Calculated properties

At the PET-OMat-S (machine-learned potential) level, the (100) surface of Ti7Nb3 [C2/m] (13.0 Å film) shows a surface energy of 1.84 J/m².
At the HSE06 hybrid DFT level, tetragonal TaNb5W2 (100) [I4/mmm] (d_slab = 11.4 Å) shows a work function of 4.68 eV.
At the r2SCAN+D3(BJ) level, the (11-20) surface of AlBAs2 [R3m] (9.2 Å film) shows a calculated band gap of 0.76 eV.
According to HISS, orthorhombic Ti3TaW4 (100) [Cmm2] (d_slab = 6.3 Å) (remark: doubtful: it includes the strain energy of another functional's geometry) has a surface energy of 3.24 J/m².
At the DFT-LDA level, a neutral Te-on-Zr antisite in Zr2N2Te [P-3m1] (30-atom cell, from the pure elements) (remark: doubtful: it includes the strain energy of another functional's geometry) shows a formation energy of 6.72 eV.
At the HISS level, orthorhombic SrSn2Se3 (110) [Pmc2_1] (d_slab = 11.3 Å) shows a calculated smallest direct gap of 1.414 eV.
According to DFT-LDA, an In_Si center in hexagonal Nb4AlSiC2 [P-6m2] (on 1 of 4 sublattice sites) has a density of states within about 0.4 eV of the Fermi level of 0.413 states/eV per atom.
At the HSEsol level, a neutral Ge_Fe center (next to 1 Co, 9 Fe and 4 Ge) in rhombohedral Fe4CoGe2 [R-3m] (28-atom supercell) shows a largest spin moment on one atom of 3.038 μB.
At the DFT (PBEsol) level, a Si_As center (next to 3 Au and 6 Ca) in trigonal CaAuAs [P31m] (on 1 of 9 sublattice sites) shows a substitution energy of 0.69 eV.
At the r2SCAN meta-GGA level, a neutral v_O center (site 1 of 4) in monoclinic MgV3O4F4 [Pm] (24-atom supercell) shows a mean outward shift of the defect site's first shell of neighbours of 0.003 Å and a largest shift of a host atom of 0.111 Å.
At the v2-sregTM level, a neutral V_Ag center in orthorhombic AgCuSbS4 [Imma] (28-atom supercell) shows a density of states within about 0.4 eV of the Fermi level of 0.391 states/eV per atom.
At the HSE06 hybrid DFT level, orthorhombic LiSb3O4Cl2 [Amm2] shows a volume of 16.5 Å³ per atom.
At the rev-vdW-DF2 level, tetragonal BaRh2B2 (101) [I4/mmm] (d_slab = 7.3 Å) shows a calculated band gap of 0.00 eV.
According to DFT (PBEsol), wurtz-kesterite Ag2FeSiS4 has a density of states within about 0.4 eV of the Fermi level of 0.327 states/eV per atom, a spin polarisation near the Fermi level of -90.07 % and a largest spin moment on one atom of 3.074 μB.
At the optPBE-vdW level, a (100) film of Sr2NiO3Cl (about 8 Å thick, with Mn for the outermost Ni) shows an ionization energy of 4.12 eV.
According to DFT (PBEsol), tetragonal SrSc4Zn5 (101) [P4/mmm] (d_slab = 10.0 Å) has a surface energy of 1.40 J/m².
According to SevenNet-0 (machine-learned potential), Na2Li3RuO4 [C2] has a formation energy of -1.40 eV per atom.
According to HSE06 hybrid DFT, a (10-10) film of Mn3Ga (about 9 Å thick, with Zn for the outermost Ga) has a calculated band gap of 0.00 eV.
At the MACE-MPA-0 (machine-learned potential) level, orthorhombic Au2Cu3 [Immm] (remark: without LO-TO splitting) shows a highest zone-center phonon of 204 cm⁻¹.
According to DFT (PBEsol), monoclinic Ba2PdPH (100) [P2_1/m] (d_slab = 13.0 Å) has an electron affinity of 1.44 eV.
According to r2SCAN+SOC, zincblende MgSe has a calculated widest gap near the Fermi level of 3.195 eV and a calculated gap between filled and empty levels of 3.195 eV. As measured, MgSe (F-43m) has a band gap of 4.05 eV (zinc blende, 300 K).
According to PET-OMat-S (machine-learned potential), a neutral W-on-Rh antisite in W2IrRh [I4/mmm] (32-atom cell, from the pure elements) has a formation energy of 1.43 eV.
According to DFT (PBEsol), hexagonal Ni3GeSi [P-6m2] has an elastic constant C33 of 347.2 GPa, an elastic constant C44 of 66.21 GPa, a Poisson's ratio (Hill average) of 0.333, a longitudinal speed of sound in a polycrystal of 6.140 km/s, a transverse speed of sound in a polycrystal of 3.073 km/s and an elastic Debye temperature of 446.8 K.
At the PET-MAD-S 1.6 (machine-learned potential) level, trigonal Ag3Cu2Al3 [P3m1] (remark: without LO-TO splitting) shows a highest zone-center phonon of 335 cm⁻¹.